Crystal & Space group & Case & Method & Remark & Result \\
\hline
beta-silicon nitride & - & arsenic on the silicon site, charge -2, spin 1/2, about C1 symmetry, nucleus: N with 3 Si at 1.72 to 1.75 Å, 3.06 Å from the atom with the most spin & hybrid DFT (HSE06) & this charge is never the stable one & isotropic ¹⁴N hfcc 5.79 MHz; ¹⁴N anisotropic hyperfine constant b (A∥ = a + 2b) 1.86 MHz; quadrupolar coupling constant C$_Q$ for nitrogen-14 -2.42 MHz; quadrupolar asymmetry parameter η$_Q$ 0.17; spin-up minus spin-down electron count in the atom's Voronoi cell 0.048 electrons; s-projected spin magnetization within the atom's PAW sphere 0.002 electrons \\
wurtzite GaN & P63mc & Al on Ga's site next to interstitial N, charge +1, spin 1, about Cs symmetry, nucleus: N with 1 N at 1.26 Å, 1 Al at 1.90 Å and 1 Ga at 1.98 Å, part of the defect, 1.26 Å from the atom with the most spin & DD-PBE0 on HSE06 geometries & - & isotropic ¹⁴N hfcc 8.54 MHz; ¹⁴N anisotropic hyperfine constant b (A∥ = a + 2b) 11.9 MHz; quadrupolar coupling constant C$_Q$ for nitrogen-14 -0.88 MHz; spin-up minus spin-down electron count in the atom's Voronoi cell 0.799 electrons \\
aluminum nitride & - & carbon on the aluminum site, charge -2, spin 1/2, about Cs symmetry, nucleus: N with 1 C at 1.53 Å and 3 Al at 1.88 to 1.95 Å, 1.53 Å from the atom with the most spin, mean of 2 alike & PBEsol on HSE06 geometries & this charge is never the stable one & isotropic ¹⁴N hfcc -0.87 MHz; ¹⁴N anisotropic hyperfine constant b (A∥ = a + 2b) 3.19 MHz; quadrupolar coupling constant C$_Q$ for nitrogen-14 2.65 MHz; spin-up minus spin-down electron count in the atom's Voronoi cell 0.065 electrons \\
sinoite (disilicon dinitride oxide) & - & vacant nitrogen site adjacent to antisite oxygen on the nitrogen sublattice, charge -1, spin 1/2, about C1 symmetry, nucleus: N with 3 Si at 1.69 to 1.88 Å, 1.88 Å from the atom with the most spin & DD-PBE0 on HSE06 geometries & - & isotropic ¹⁴N hfcc 62.5 MHz; ¹⁴N anisotropic hyperfine constant b (A∥ = a + 2b) 2.65 MHz; quadrupolar coupling constant C$_Q$ for nitrogen-14 -2.10 MHz; spin-up minus spin-down electron count in the atom's Voronoi cell 0.075 electrons \\